r²SCAN + SOC predicts that Sn<sub>6</sub>NbOF<sub>15</sub> (Cc) has a valence-band spin splitting Δ<sub>v</sub> of 1 meV and a spin-orbit-induced spin splitting in the conduction band of 4 meV. r²SCAN + SOC gives Ag<sub>2</sub>InAsTe<sub>4</sub> (I-4) a valence-band spin splitting Δ<sub>v</sub> of 150 meV, a spin-orbit-induced spin splitting in the conduction band of 9 meV and a conduction band spin splitting parameter α<sub>c</sub> of 0.33 eV Å. r²SCAN + SOC gives C<sub>4</sub>H<sub>10</sub>N<sub>2</sub>O<sub>2</sub> (Pnma) a valence-band spin splitting Δ<sub>v</sub> of 0.00 meV, a valence-band linear Rashba/Dresselhaus spin-splitting coefficient of 0.00 eV Å, a spin-orbit-induced spin splitting in the conduction band of 0.00 meV and a conduction band spin splitting parameter α<sub>c</sub> of 0.00 eV Å. r²SCAN + SOC predicts that Cs<sub>3</sub>TeO<sub>4</sub>F (P-43m) has a valence-band spin splitting Δ<sub>v</sub> of 7 meV and a spin-orbit-induced spin splitting in the conduction band of 0.00 meV. r²SCAN + SOC gives AgVO<sub>3</sub>·H<sub>2</sub>O (Pnma) a valence-band spin splitting Δ<sub>v</sub> of 0.00 meV, a valence-band linear Rashba/Dresselhaus spin-splitting coefficient of 0.00 eV Å, a spin-orbit-induced spin splitting in the conduction band of 0.00 meV and a conduction band spin splitting parameter α<sub>c</sub> of 0.00 eV Å. r²SCAN + SOC predicts that Cs2UF8 (Imm2) has a valence-band spin splitting Δ<sub>v</sub> of 0.00 meV and a spin-orbit-induced spin splitting in the conduction band of 8 meV. r²SCAN + SOC predicts that CoAuS<sub>2</sub> (P6<sub>3</sub>/mmc) has a valence-band spin splitting Δ<sub>v</sub> of 0.00 meV, a valence-band linear Rashba/Dresselhaus spin-splitting coefficient of 0.00 eV Å, a spin-orbit-induced spin splitting in the conduction band of 0.00 meV and a conduction band spin splitting parameter α<sub>c</sub> of 0.00 eV Å. r²SCAN + SOC predicts that C<sub>27</sub>H<sub>33</sub>N<sub>3</sub>O<sub>5</sub> (P1) has a valence-band spin splitting Δ<sub>v</sub> of 0.00 meV and a spin-orbit-induced spin splitting in the conduction band of 0.00 meV. r²SCAN + SOC gives LuTeCl (Pmmn) a valence-band spin splitting Δ<sub>v</sub> of 0.00 meV, a valence-band linear Rashba/Dresselhaus spin-splitting coefficient of 0.00 eV Å, a spin-orbit-induced spin splitting in the conduction band of 0.00 meV and a conduction band spin splitting parameter α<sub>c</sub> of 0.00 eV Å. r²SCAN + SOC gives ordered CsSb<sub>0.5</sub>As<sub>0.5</sub> (Imm2) a valence-band spin splitting Δ<sub>v</sub> of 83 meV and a spin-orbit-induced spin splitting in the conduction band of 0.00 meV. r²SCAN + SOC predicts that C<sub>15</sub>H<sub>17</sub>FN<sub>2</sub>O<sub>2</sub> (P-1) has a valence-band spin splitting Δ<sub>v</sub> of 0.00 meV, a valence-band linear Rashba/Dresselhaus spin-splitting coefficient of 0.00 eV Å, a spin-orbit-induced spin splitting in the conduction band of 0.00 meV and a conduction band spin splitting parameter α<sub>c</sub> of 0.00 eV Å. r²SCAN + SOC gives Ca<sub>5</sub>Ge<sub>2</sub>P<sub>6</sub> (Pbam) a valence-band spin splitting Δ<sub>v</sub> of 0.00 meV, a valence-band linear Rashba/Dresselhaus spin-splitting coefficient of 0.00 eV Å, a spin-orbit-induced spin splitting in the conduction band of 0.00 meV and a conduction band spin splitting parameter α<sub>c</sub> of 0.00 eV Å. r²SCAN + SOC gives Sr2GaRhO5 (Cmc21) a valence-band spin splitting Δ<sub>v</sub> of 3 meV, a valence-band linear Rashba/Dresselhaus spin-splitting coefficient of 0.06 eV Å and a spin-orbit-induced spin splitting in the conduction band of 0.00 meV. r²SCAN + SOC gives K<sub>2</sub>Pt(CN)<sub>4</sub>Br<sub>2</sub> (P2<sub>1</sub>/c) a valence-band spin splitting Δ<sub>v</sub> of 0.00 meV, a valence-band linear Rashba/Dresselhaus spin-splitting coefficient of 0.00 eV Å, a spin-orbit-induced spin splitting in the conduction band of 0.00 meV and a conduction band spin splitting parameter α<sub>c</sub> of 0.00 eV Å. r²SCAN + SOC predicts that SrLa<sub>2</sub>SnN<sub>4</sub> (Cmcm) has a valence-band spin splitting Δ<sub>v</sub> of 0.00 meV, a valence-band linear Rashba/Dresselhaus spin-splitting coefficient of 0.00 eV Å, a spin-orbit-induced spin splitting in the conduction band of 0.00 meV and a conduction band spin splitting parameter α<sub>c</sub> of 0.00 eV Å. r²SCAN + SOC predicts that alpha-La<sub>2</sub>W<sub>2</sub>O<sub>9</sub> has a valence-band spin splitting Δ<sub>v</sub> of 0.00 meV, a valence-band linear Rashba/Dresselhaus spin-splitting coefficient of 0.00 eV Å, a spin-orbit-induced spin splitting in the conduction band of 0.00 meV and a conduction band spin splitting parameter α<sub>c</sub> of 0.00 eV Å.